Simulation summary

[r2SCAN+rVV10] a Si dangling bond (backed by three O) near the interface of nitrided SiO2 on Si0.75Ge0.25(110) strained to Si, 6.1 Å into the amorphous SiO2 from interface 1, total charge 0, reaction: Si• + HF → Si-F + H (remark: one path at one site in one model; the released atom ends up bonded, not free; not checked against measurements): energy of the transition state relative to the neutral dangling bond alone and HF in the gas = 0.41 eV, energy of the final state relative to the neutral dangling bond alone and HF in the gas = -2.18 eV